{"formula": "CdLiI3", "sg": "P3m1, trigonal", "xc": "vdW-DF3-opt2", "formation energy [eV per atom]": -0.79}
{"formula": "Tl5ScO4", "sg": "P21/m", "xc": "r²SCAN+rVV10", "formation energy [eV per atom]": -1.45}
{"formula": "AsCl7", "sg": "P2_1/m, monoclinic", "xc": "r²SCAN+rVV10", "formation energy [eV per atom]": -0.51}
{"formula": "BaFe2Cl8", "sg": "I-4", "xc": "r²SCAN+rVV10", "formation energy [eV per atom]": -1.65}